Calculated properties

1. YMnGe [P4/nmm]: GGA-PBEsol bulk elastic modulus 98 GPa
2. TaWMo2N4 [C2], neutral V_N defect (next to 3 Mo, 1 Ta and 2 W), 24-atom supercell, elemental reference states: mBEEF (remark: doubtful: it includes the strain energy of another functional's geometry) E_f 0.70 eV
3. K2SCl6 [Fm-3m], neutral V_Cl defect, 36 atoms per supercell: GGA-PBEsol total magnetic moment per cell 0.999 μB, maximum site-projected spin moment 0.346 μB
4. titanium dioxide-II [Pbcn], Co_Ti defect, with 25% cobalt: GGA-PBEsol total magnetic moment per cell 1 μB, maximum site-projected spin moment 0.612 μB